{"compound": "ScHBr2", "space_group": "P63/mmc", "method": "rVV10", "volume [Å^3/atom]": 19.6}
{"compound": "orthorhombic Pd6ZrHf2Mg3", "space_group": "Immm, #71", "method": "PBEsol", "volume [Å^3/atom]": 16.8}